DFT results

[DD-PBE0 on HSE06 geometries] α-Al2O3 (R-3c), substitutional C impurity at the Al site next to a substitutional Zr impurity at the Al site (CAl–ZrAl), charge +1, spin 1/2, about C3 symmetry, nucleus: O with 4 Al at 1.84 to 2.00 Å, 3.86 Å from the atom with the most spin, mean of 3 alike (remark: this charge is never the stable one): isotropic ¹⁷O hyperfine coupling a = -5.93 MHz, axial ¹⁷O hyperfine coupling b (A∥ = a + 2b) = -0.77 MHz, quadrupole coupling eQVzz/h of ¹⁷O = 2.65 MHz, net spin on the atom (in its Voronoi cell) = 0.004 electrons